When ZrTiO4 (C2/m, monoclinic) is calculated with SevenNet-0 (machine-learned potential), the volume is 13 Å³/atom. We ran revPBE on filled skutterudite LaFe4P12 (remark: doubtful) and found that its density of states within about 0.4 eV of the Fermi level is 0.320 states/eV per atom. We ran PBE0@PBE on Y2AlN3 (R3) and found that its calculated band gap is 4.3 eV. When a neutral Zr vacancy (8-fold site) in Zr5Bi3As (P63/mcm) (36-atom cell, from the pure elements) is calculated with DFT-LDA (remark: doubtful: it includes the strain energy of another functional's geometry), the defect formation energy is 1.1 eV.